DFT results

crystal  space group  case  functional  remark  result
BrI5Mn2  Amm2  -  HSE06  -  magnetic moment per atom 1.00 μB per atom
Ag4Zn  C2/m  (001) surface, 9.0 Å film  HSE06  doubtful: it includes the strain energy of another functional's geometry  surface energy σ 0.99 J m⁻²
MnRh3Zr4  P4/mmm  -  r²SCAN  -  enthalpy of formation -0.62 eV/atom
InPdTiZr  P4mm  -  r2SCAN+D3(BJ)  -  average DOS within approximately ±0.4 eV of the Fermi level 0.959 states/eV per atom